Relaxed structures from a DFT study of a free-standing 0.46 nm diameter [110] nanowire of PtAl2 (Fm-3m); 4 atoms per repeat

They can include metastable forms, forms that only their symmetry keeps from distorting, and reference structures, such as a clean host or a free molecule. Many lattices were held, and may come from another functional.

A wire (3 Al and 1 Pt atoms), relaxed in PBEsol:
4
Lattice="4.172 0 0 0 14.8 0 0 -7.4 12.8172" pbc="T F F"
Al 0.029 5.424 5.845
Al 2.11 1.953 5.961
Pt 0.023 3.126 6.518
Al 2.111 4.297 7.31

A wire (3 Al and 1 Pt atoms), relaxed in r2SCAN:
4
Lattice="4.172 0 0 0 14.8 0 0 -7.4 12.8172" pbc="T F F"
Al 2.086 1.954 5.954
Al 0 5.456 5.996
Pt 0 3.083 6.484
Al 2.086 4.306 7.2
